We ran rev-vdW-DF2 on BN (Fmm2, #42) (-3% biaxial strain in the (010) plane) and found that its maximum distance from B to its first-shell neighbors is 1.407 Å and its (010) out-of-plane strain is -0.298 %.